Computed values

Crystal & Symmetry & System & Theory & DOS within ~0.4 eV of E$_{F}$ [states/eV per atom] \\
\hline
ordered Sn$_{0.6}$Ge$_{0.3}$Si$_{0.1}$ & Cm & neutral vacant Sn site (site 2 of 6), 30-atom cell & PBEsol & 0.286 \\